G0W0 from r²SCAN, with the vacuum from r²SCAN predicts that NbO₄Rh(110) surface (P-42₁m) has an ionisation energy by G0W0 of 6.83 eV and an electron affinity by G0W0 of 4.64 eV.

G0W0 from r²SCAN, with the vacuum from r²SCAN gives N₅Nb₂Ta(110) surface (Cmcm) (against: water) an ionisation energy by G0W0 of 6.41 eV and an electron affinity by G0W0 of 4.82 eV.